Computed values

Calculations on Sc5Ge3 (P63/mcm) with r2SCAN yield a mass density of 4.57 g/cm^3, a decomposition energy (negative if stable) of -107 meV atom⁻¹, a crystal binding energy relative to isolated atoms of 4.89 eV/atom and a density of states at the Fermi level of 0.55 per eV per atom.

With r2SCAN+U ΔSCF, scaled to measurement, we obtain for YAlBr6 (C2/c) an est. first 4f-to-5d transition energy of Ce(III) in absorption of 3.47 eV.

Calculations on protoenstatite (MgSiO3) with a search for surface states (r2SCAN) yield a computed E_g(surface) of 4.95 eV.

Calculations on Na2La2Ti2GeO10 (I4/mmm) (face: (0 0 1)) with r2SCAN yield a {001} Wulff area fraction of 55 %.

With r2SCAN, we obtain for Mo3As (P4/nmm) a mass density of 9.54 g/cm^3, a decomposition energy (negative if stable) of 141 meV atom⁻¹, a crystal binding energy relative to isolated atoms of 4.98 eV/atom and a density of states at the Fermi level of 0.59 per eV per atom.

Calculations on LiCu3HfTe4 (P-43m) with r2SCAN yield an incompressibility of 40 GPa.

With r2SCAN0, we obtain for ThZrO4 (P2/c) a computed electronic band gap of 7.18 eV.

Calculations on Pd9Se8 (Fm-3m) with r2SCAN yield an E_f of -0.19 eV/atom.